DFT results

With r2SCAN+rVV10, we obtain for the (221̄) surface plane of hafnium nitride Hf₅N₂ (C2/c) a specific surface energy of 2.31 J m⁻².